Calculated properties

hydrogen-decorated oxygen vacancy close to the a-Al2O3/bixbyite-In2O3(001) interface, d_int = 1.9 Å (in a-Al2O3, from interface #1) / hybrid DFT (HSE06) (remark: one site in one model; includes a wider rearrangement of the stack; a lower structure may be missing; the passivant doesn't stay bonded at the defect; binding against interstitial H probably comes from the glass's unlike sites, not an attraction; its depth differs with its charge; not checked against measurements) / binding energy (positive if bound) relative to interstitial H 4.9 Å into the amorphous Al2O3 (Fermi level at mid-gap of bixbyite In2O3) 0.94 eV